Calculated properties

Crystal & System & Theory & d_TS(C–H), reacting atoms [Å] & d_TS(H–Ru), reacting atoms [Å] & d_TS(C–Ru), reacting atoms [Å] \\
\hline
bare Ru(0001) & reaction Ru(EtCp)2 → C14H17Ru* + H* (by C-H scission; Ru(EtCp)2 = bis(ethylcyclopentadienyl)ruthenium) at a full inhibitor layer of phenylphosphonic acid (bound by PhPO3H2 → PC6H6O3* + ½ H2; 1.9 per nm²), 1.57 nm² cell & r²SCAN+rVV10 & 1.63 & 1.65 & 2.25 \\